Simulation summary

LuTaO4 (space group Cmmm, #65), same cell size and shape as ScTaO4 by DFT-r2SCAN → calculated smallest direct gap 3.283 eV
Pb4Se3Te (space group C2/m, #12), -0.75% equibiaxial strain in (100) by PET-MAD-S 1.6 (machine-learned potential) → energy relative to the unstrained cell 0.523 meV/atom, mean in-plane stress, positive in tension -0.373 GPa
Ga3TeS2, nanosheet, uniaxial ΔL/L0 = +3% along the in-plane direction orthogonal to a shortest lattice vector by DFT-PBEsol → electron affinity 4.25 eV
CsCdI2Br (space group Pmmm, #47), +1.2% uniaxial deformation along [010] by DFT-PBEsol → longest distance from Cs to its first shell of neighbours 4.830 Å, mean transverse strain -0.322 %
HfMoO5 (space group I4mm, #107) by DFT-PBEsol (remark: doubtful) → hole mass (harmonic mean over directions) 1.522 m_e
FeSnF4 (space group Cmmm, #65), same cell size and shape as FeCoF4 by DFT-PBE → magnetic moment 0.67 μB/atom
Cs2AgBiBr6 (space group I4/mmm, #139) by MACE-MPA-0 (machine-learned potential) → volume 38.3 Å³/atom
RuNbN2 (space group P3m1, #156), P = 9 GPa by DFT-PBE → lattice constant a 3.243 Å, lattice constant c 5.331 Å, density 7.594 g/cm³, mean distance to the nearest neighbour 1.969 Å, shortest distance from N to its first shell of neighbours 1.891 Å, longest distance from N to its first shell of neighbours 2.110 Å